1. interstitial H near the SiO₂/Si(110) interface, z = 3.0 Å into a-SiO₂ (z = 0 at interface 2), nearest bonded atoms 1 O at q = +1 and 1 Si at q = -1: TASK (remark: one site in one model; one charge is only metastable; its rebonding leaves an atom further out short of a bond; the H stays a proton, with its electrons on the stack's own atoms; the same calculation in HSE06 missed its lab check) Et − Ev (+1/0), Si 1.06 eV
2. threefold-coordinated Ga atom with one dangling bond and three N neighbours, near the interface between Si₃N₄ and GaN(1-100), GaN side of interface 1, d = 0.6 Å: HISS (remark: one site in one model; the same calculation in HSE06 failed its lab check on Si and SiC) Hubbard U of the defect level, U_eff, with q = 0 as the middle charge state 0.72 eV
3. gaseous V(OiPr)3, name: triisopropoxovanadium: binary-encounter-Bethe (BEB) theory on G0W0 levels//ωB97X-D3(BJ) (remark: not checked against measurements) peak total electron-impact ionisation cross-section 36.1 Å², incident electron energy at maximum ionization cross section 78 eV
4. Ge, arsenic–vacancy complex (AsGe–VGe), net spin moment: 0 μB for charge -1, 1 μB for charge -2: HSE06 + one-dimensional multiphonon theory (remark: the spin is unsure; depends on the cell's size; from an extrapolated curve; other routes probably dominate; such values missed their lab check badly, and real capture can be far faster) direct nonradiative multiphonon electron capture cross section at T = 300 K, initial charge state -1 1e-18 cm², direct nonradiative multiphonon electron capture cross section at T = 150 K, initial charge state -1 3.5e-21 cm², direct nonradiative multiphonon electron capture cross section at T = 450 K, initial charge state -1 9.7e-18 cm², nonradiative electron capture coefficient at 300 K, direct multiphonon emission, for a center initially in charge state -1 2.6e-11 cm³/s, activation energy of the electron capture cross-section near 300 K, charge state -1 0.17 eV